Calculated properties

crystal  space group  method  result
Fe4NiPt4  I4/mmm  r2SCAN  absorptive part of the interband relative permittivity at 3 eV 17; absorptive part of the interband relative permittivity at 5 eV 6.5
VMnFeRu  F-43m  r2SCAN  absorptive part of the interband relative permittivity at 3 eV 21; absorptive part of the interband relative permittivity at 5 eV 9.7
BaIn6Ge2  P4/mmm  r2SCAN  absorptive part of the interband relative permittivity at 0.5 eV 96; absorptive part of the interband relative permittivity at 0.75 eV 73; absorptive part of the interband relative permittivity at 1 eV 77; absorptive part of the interband relative permittivity at 1.25 eV 56; absorptive part of the interband relative permittivity at 1.5 eV 41; absorptive part of the interband relative permittivity at 2 eV 24
Ta5Mn  P4/mmm  r2SCAN  absorptive part of the interband relative permittivity at 3 eV 18; absorptive part of the interband relative permittivity at 5 eV 14
LaIn2Ge2  P-3m1  r2SCAN  absorptive part of the interband relative permittivity at 0.5 eV 27; absorptive part of the interband relative permittivity at 0.75 eV 24; absorptive part of the interband relative permittivity at 1 eV 26; absorptive part of the interband relative permittivity at 1.25 eV 31; absorptive part of the interband relative permittivity at 1.5 eV 27; absorptive part of the interband relative permittivity at 2 eV 21
Ti4Ru5Sn  P4/mmm  r2SCAN  absorptive part of the interband relative permittivity at 3 eV 29; absorptive part of the interband relative permittivity at 5 eV 14
Zr2AuGa3  Cm  r2SCAN  absorptive part of the interband relative permittivity at 0.5 eV 49; absorptive part of the interband relative permittivity at 0.75 eV 44; absorptive part of the interband relative permittivity at 1 eV 34; absorptive part of the interband relative permittivity at 1.25 eV 25; absorptive part of the interband relative permittivity at 1.5 eV 22; absorptive part of the interband relative permittivity at 2 eV 20
Rh2TaSi  I4/mmm  r2SCAN  absorptive part of the interband relative permittivity at 0.5 eV 23; absorptive part of the interband relative permittivity at 0.75 eV 26; absorptive part of the interband relative permittivity at 1 eV 32; absorptive part of the interband relative permittivity at 1.25 eV 26; absorptive part of the interband relative permittivity at 1.5 eV 26; absorptive part of the interband relative permittivity at 2 eV 22
Zr6As2N  C2/m  r2SCAN  absorptive part of the interband relative permittivity at 0.5 eV 52; absorptive part of the interband relative permittivity at 0.75 eV 36; absorptive part of the interband relative permittivity at 1 eV 24; absorptive part of the interband relative permittivity at 1.25 eV 24; absorptive part of the interband relative permittivity at 1.5 eV 21; absorptive part of the interband relative permittivity at 2 eV 22
Sc4TaN5  Immm  r2SCAN  absorptive part of the interband relative permittivity at 3 eV 2.2; absorptive part of the interband relative permittivity at 5 eV 6.5
La2Si2I  Imma  r2SCAN+rVV10  absorptive part of the interband relative permittivity at 0.5 eV 14; absorptive part of the interband relative permittivity at 0.75 eV 11; absorptive part of the interband relative permittivity at 1 eV 11; absorptive part of the interband relative permittivity at 1.25 eV 11; absorptive part of the interband relative permittivity at 1.5 eV 13; absorptive part of the interband relative permittivity at 2 eV 13
NiPt3Ag2  P-3m1  r2SCAN  absorptive part of the interband relative permittivity at 0.5 eV 57; absorptive part of the interband relative permittivity at 0.75 eV 46; absorptive part of the interband relative permittivity at 1 eV 32; absorptive part of the interband relative permittivity at 1.25 eV 24; absorptive part of the interband relative permittivity at 1.5 eV 21; absorptive part of the interband relative permittivity at 2 eV 14
Ag2HgGeTe4  I-42m  r2SCAN+rVV10  absorptive part of the interband relative permittivity at 0.5 eV 4.5; absorptive part of the interband relative permittivity at 0.75 eV 5.6; absorptive part of the interband relative permittivity at 1 eV 8.5; absorptive part of the interband relative permittivity at 1.25 eV 9.8; absorptive part of the interband relative permittivity at 1.5 eV 8.7; absorptive part of the interband relative permittivity at 2 eV 6.1
CrMn2Ru  Fm-3m  r2SCAN  absorptive part of the interband relative permittivity at 0.5 eV 38; absorptive part of the interband relative permittivity at 0.75 eV 27; absorptive part of the interband relative permittivity at 1 eV 34; absorptive part of the interband relative permittivity at 1.25 eV 31; absorptive part of the interband relative permittivity at 1.5 eV 39; absorptive part of the interband relative permittivity at 2 eV 17
ScCo2Al10  Cmcm  r2SCAN  absorptive part of the interband relative permittivity at 0.5 eV 77; absorptive part of the interband relative permittivity at 0.75 eV 61; absorptive part of the interband relative permittivity at 1 eV 52; absorptive part of the interband relative permittivity at 1.25 eV 37; absorptive part of the interband relative permittivity at 1.5 eV 38; absorptive part of the interband relative permittivity at 2 eV 33
YNi3P2  C2/m  r2SCAN  absorptive part of the interband relative permittivity at 0.5 eV 54; absorptive part of the interband relative permittivity at 0.75 eV 44; absorptive part of the interband relative permittivity at 1 eV 34; absorptive part of the interband relative permittivity at 1.25 eV 25; absorptive part of the interband relative permittivity at 1.5 eV 21; absorptive part of the interband relative permittivity at 2 eV 15
SrCaAu  I4mm  r2SCAN  absorptive part of the interband relative permittivity at 0.5 eV 30; absorptive part of the interband relative permittivity at 0.75 eV 17; absorptive part of the interband relative permittivity at 1 eV 15; absorptive part of the interband relative permittivity at 1.25 eV 17; absorptive part of the interband relative permittivity at 1.5 eV 16; absorptive part of the interband relative permittivity at 2 eV 6.7
NbCoB2  Pnma  r2SCAN  absorptive part of the interband relative permittivity at 3 eV 16; absorptive part of the interband relative permittivity at 5 eV 12
Ba2PdPt4As3  P-4m2  r2SCAN  absorptive part of the interband relative permittivity at 0.5 eV 42; absorptive part of the interband relative permittivity at 0.75 eV 25; absorptive part of the interband relative permittivity at 1 eV 19; absorptive part of the interband relative permittivity at 1.25 eV 15; absorptive part of the interband relative permittivity at 1.5 eV 19; absorptive part of the interband relative permittivity at 2 eV 11
Mg6AgIn2  P-62m  r2SCAN  absorptive part of the interband relative permittivity at 0.5 eV 115; absorptive part of the interband relative permittivity at 0.75 eV 66; absorptive part of the interband relative permittivity at 1 eV 42; absorptive part of the interband relative permittivity at 1.25 eV 41; absorptive part of the interband relative permittivity at 1.5 eV 62; absorptive part of the interband relative permittivity at 2 eV 23
Ti6MnTe2  P-62m  r2SCAN  absorptive part of the interband relative permittivity at 0.5 eV 53; absorptive part of the interband relative permittivity at 0.75 eV 50; absorptive part of the interband relative permittivity at 1 eV 39; absorptive part of the interband relative permittivity at 1.25 eV 39; absorptive part of the interband relative permittivity at 1.5 eV 31; absorptive part of the interband relative permittivity at 2 eV 21
Ti2AuN  Cmcm  r2SCAN  absorptive part of the interband relative permittivity at 3 eV 12; absorptive part of the interband relative permittivity at 5 eV 9.2
SrPdSn2Si  I4mm  r2SCAN  absorptive part of the interband relative permittivity at 0.5 eV 68; absorptive part of the interband relative permittivity at 0.75 eV 47; absorptive part of the interband relative permittivity at 1 eV 37; absorptive part of the interband relative permittivity at 1.25 eV 16; absorptive part of the interband relative permittivity at 1.5 eV 12; absorptive part of the interband relative permittivity at 2 eV 20
Ag2Ga2Al3  P-1  r2SCAN  absorptive part of the interband relative permittivity at 0.5 eV 139; absorptive part of the interband relative permittivity at 0.75 eV 78; absorptive part of the interband relative permittivity at 1 eV 55; absorptive part of the interband relative permittivity at 1.25 eV 39; absorptive part of the interband relative permittivity at 1.5 eV 31; absorptive part of the interband relative permittivity at 2 eV 23
WRh9Ga2  P4/mmm  r2SCAN  absorptive part of the interband relative permittivity at 3 eV 23; absorptive part of the interband relative permittivity at 5 eV 7.1
BiSnSe  Cm  r2SCAN+rVV10  absorptive part of the interband relative permittivity at 0.5 eV 58; absorptive part of the interband relative permittivity at 0.75 eV 37; absorptive part of the interband relative permittivity at 1 eV 31; absorptive part of the interband relative permittivity at 1.25 eV 22; absorptive part of the interband relative permittivity at 1.5 eV 20; absorptive part of the interband relative permittivity at 2 eV 24
La2MgZn5  Cmcm  r2SCAN  absorptive part of the interband relative permittivity at 3 eV 8.0; absorptive part of the interband relative permittivity at 5 eV 6.5
SrCa2MgAu4  R-3m  r2SCAN  absorptive part of the interband relative permittivity at 0.5 eV 75; absorptive part of the interband relative permittivity at 0.75 eV 59; absorptive part of the interband relative permittivity at 1 eV 41; absorptive part of the interband relative permittivity at 1.25 eV 22; absorptive part of the interband relative permittivity at 1.5 eV 14; absorptive part of the interband relative permittivity at 2 eV 11
Hf3TaRh2  P4/mmm  r2SCAN  absorptive part of the interband relative permittivity at 3 eV 12; absorptive part of the interband relative permittivity at 5 eV 12
Mn2CoAl3  P4/mmm  r2SCAN  absorptive part of the interband relative permittivity at 3 eV 13; absorptive part of the interband relative permittivity at 5 eV 8.5
Sr4Ni3C5  C2/m  r2SCAN  absorptive part of the interband relative permittivity at 3 eV 7.2; absorptive part of the interband relative permittivity at 5 eV 3.6
Ca2PdCuSb2  P-6m2  r2SCAN  absorptive part of the interband relative permittivity at 0.5 eV 13; absorptive part of the interband relative permittivity at 0.75 eV 11; absorptive part of the interband relative permittivity at 1 eV 5.9; absorptive part of the interband relative permittivity at 1.25 eV 4.4; absorptive part of the interband relative permittivity at 1.5 eV 9.6; absorptive part of the interband relative permittivity at 2 eV 12